{"compound": "cubic Bi4CaCu3O12", "space_group": "Im-3", "method": "DFT-r2SCAN", "computed E_gap with SO coupling [eV]": 0.00}